{"formula": "ZnPtSc", "sg": "I4mm, no. 107", "xc": "SCAN", "density of states N(E) averaged over approximately E_F ± 0.2 eV [states/eV per atom]": 0.313, "Fermi-surface average of v_F [10⁵ m/s]": 5.509}
{"formula": "Se₂S", "sg": "C2, no. 5", "case": "under biaxial strain of -0.5% in the (010) plane", "xc": "rVV10", "remark": "doubtful: it relaxed to a cell whose proportions differ from the given one's by over 8%", "elastic strain energy [meV per atom]": 0.250, "direction-averaged in-plane stress σ_ip (positive for tension) [GPa]": -0.313}
{"formula": "Ga2BiSbSe4Te2", "sg": "Cm", "xc": "r²SCAN+D3(BJ)", "mean bond length between the Ga site and its 6 nearest neighbours [angstrom]": 2.749}
{"formula": "CuLaY₂", "sg": "P4mm, no. 99", "xc": "PBEsol", "remark": "doubtful", "electrical resistivity at 300 K [uOhm cm]": 87}
{"formula": "CsK₂OBr", "sg": "P4/mmm, no. 123", "xc": "MACE-MPA-0 (machine-learned potential)", "single-crystal elastic constant C44 [GPa]": 8.97, "Voigt-Reuss-Hill Poisson ratio ν_VRH": 0.259, "polycrystalline P-wave velocity [km s⁻¹]": 3.385, "v_t (polycrystal) [km s⁻¹]": 1.930, "Debye characteristic temperature from elastic data [K]": 198.9}
{"formula": "GaAlAg₂Zr₂", "sg": "P6̄m2, no. 187", "xc": "r²SCAN+SOC", "density of states N(E) averaged over approximately E_F ± 0.4 eV [states/eV per atom]": 0.583}
{"formula": "Mo2RhCo", "sg": "Pmmm", "xc": "BLYP", "density of states N(E) averaged over approximately E_F ± 0.2 eV [states/eV per atom]": 0.651, "Fermi-surface average of v_F [10⁵ m/s]": 4.705}
{"formula": "BeHgMgS₃", "sg": "Imm2, no. 44", "case": "(001) biaxial strain, ε_∥ = -4.5%, ε_⊥ = 0", "xc": "r²SCAN+rVV10", "elastic strain energy [meV per atom]": 42.76, "direction-averaged in-plane stress σ_ip (positive for tension) [GPa]": -8.071}